{"compound": "low-density a-InGaZnO4 model with ρ = 4.75 g·cm⁻³", "system": "In atom (bonded to 5 O; 3.79 Å from the defect) at interstitial H (charge -1; as H on metal; nearest metals In at 1.7 Å, In at 3.0 Å, Ga at 3.2 Å, In at 3.3 Å and Zn at 3.6 Å)", "method": "LAK on r²SCAN geometries", "remark": "such values missed their lab check, which had only other elements; a learned potential made the glass; usually not the lowest form at this charge", "¹¹⁵In quadrupole coupling C_Q (eQV_zz/h) [MHz]": 69}
{"compound": "alpha-quartz SiO2", "system": "Zr-H pair (Zr_Si–H_i), charge +1, atom: Zr with 4 O at 1.91 to 2.13 Å, part of the defect", "method": "PBEsol ΔSCF on r²SCAN geometries", "remark": "such values missed their lab check, which had only other elements", "Zr 3d core-level binding energy shift relative to substitutional Zr on the Si site in charge state 0 [eV]": 1.54}